V5Ga2C3 (space group R-3m, #166), dilute Si solute | r2SCAN | enthalpy of solution of Si substituting for C: 3.43 eV | ΔH_sol(Si on C site) at saturation: 3.78 eV | volume change per Si atom substituting for C: 10.7 Å³
Pd6InBi(1 1 1) (space group P4/mmm, #123) | r2SCAN | surface energy per unit area: 1.29 J m⁻²